First-principles data

[BEEF-vdW] ordered Si₀.₅Sn₀.₅ (space group I4̄, no. 82), -1.6% biaxial strain in the (001) plane: mean electron effective mass = 0.13 electron masses
[r2SCAN meta-GGA] SiO₂ (silica) (space group Cc, no. 9), +4.5% shear strain between [010] and [001] (remark: doubtful: the cell isn't fully relaxed): mean electron effective mass = 0.55 electron masses [experiment: SiO2 (amorphous): electron mass 0.5 m_e (film, tunnelling effective mass, thermally grown thin oxide, Fowler-Nordheim tunnelling)]
[rMS-RPBEl] Ba3SrGe2O6 (space group P-3m1), +1% biaxial strain in the (10-10) plane (remark: doubtful): mean electron effective mass = 1.00 electron masses
[HSE06 hybrid DFT] ScB₃N₄ (space group Cm, no. 8): mean electron effective mass = 0.78 electron masses